TiN(111) with 1 ML NH on the next N sites and adsorbed CO, adsorbed without dissociation, 1.08/nm²
functional: vdW-DF2
remark: an idealized termination; a bond of the surface opens
shortest C-N bond length between adsorbate and surface: 1.22 Å